DFT results

| formula | symmetry | case | theory | remark | result |
|---|---|---|---|---|---|
| NbVFe2 | P4/mmm, #123 | - | r²SCAN-L | doubtful: it includes the strain energy of another functional's geometry | formation energy from the elements -0.06 eV atom⁻¹ |
| Sn2WMo2S10 | P1, #1 | point defect W_Mo^×, 30-atom cell | TPSSh | - | computed maximum gap around the Fermi energy 0.816 eV; computed HOMO-LUMO gap 0.816 eV |